r²SCAN+rVV10 predicts that the reaction C2H6ClSi* → CH3* + CH3ClSi* at a full inhibitor layer of dichlorodimethylsilane (bound by SiMe2Cl2 → SiC2H6Cl* + Cl*; 1.7 per nm²) on clean (100) surface of TiN (simulation cell cross-section 1.78 nm²) (remark: this method missed its lab check on layers' densities and losses; the products may lie far above their lowest places) has an E_rxn, adsorbed final state of 1.30 eV.